Computed values

Crystal & Symmetry & System & Method & Remark & Energy of substitution [eV] \\
\hline
aluminum selenide (Al$_2$Se$_3$) & I4$_1$md, No. 109 & Zn substitutional on Al (Zn$_\text{Al}$), 1/16 substitution & PET-OMat-S (machine-learned potential) & - & 1.15 \\
SrAu$_2$Ag$_2$ intermetallic & I4/mmm, No. 139 & Li substitutional on Ag (Li$_\text{Ag}$), 1/10 substitution & HSE06 & - & -0.62 \\
ScO2 & C2/m & P substituting for O (next to 4 Sc), 1 in 16 & r²SCAN & - & 4.99 \\
barium niobium oxide (Ba$_2$Nb$_5$O$_9$) & P4/mmm, No. 123 & Ag substitutional on Nb (Ag$_\text{Nb}$) (5-fold site), 1/10 substitution & r²SCAN & - & 3.68 \\
lanthanum oxide (LaO$_2$) & Immm, No. 71 & Zr substitutional on La (Zr$_\text{La}$), 1/10 substitution & GGA-PBEsol & - & 0.97 \\
magnesium platinum phosphide (MgPt$_5$P) & P4/mmm, No. 123 & Cl substitutional on P (Cl$_\text{P}$), 1/4 substitution & HSE06 & doubtful: it includes the strain energy of another functional's geometry & 5.23 \\
WFePd$_6$ intermetallic & P4/mmm, No. 123 & Ni substitutional on Fe (Ni$_\text{Fe}$), 1/4 substitution & HSE06 & doubtful: it includes the strain energy of another functional's geometry & -1.27 \\
Ge$_7$S$_2$Se$_4$Te & R3m, No. 160 & Cl substitutional on Te (Cl$_\text{Te}$), 1/4 substitution & GGA-PBEsol & doubtful: it relaxed to a cell whose proportions differ from the given one's by over 8% & -0.15 \\
tin telluride (Sn$_5$Te$_7$) & P-3m1, No. 164 & Bi substitutional on Sn (Bi$_\text{Sn}$) (site 2 of 3), 1/15 substitution & SCAN+rVV10 & doubtful: it includes the strain energy of another functional's geometry & 0.12 \\
Ni$_6$Cu$_4$Sn$_3$Bi intermetallic & Cm, No. 8 & Sb substitutional on Sn (Sb$_\text{Sn}$) (8-fold site), 1/9 substitution & GGA-PBEsol & - & 0.11 \\
Y$_6$Co$_2$Zn intermetallic & Immm, No. 71 & Hf substitutional on Y (Hf$_\text{Y}$) (13-fold site), 1/24 substitution & r²SCAN+SOC & doubtful: it includes the strain energy of another functional's geometry & 0.30 \\
TiNb$_2$Cu intermetallic & P4mm, No. 99 & Mo substitutional on Ti (Mo$_\text{Ti}$), 1/8 substitution & r²SCAN & - & 0.30 \\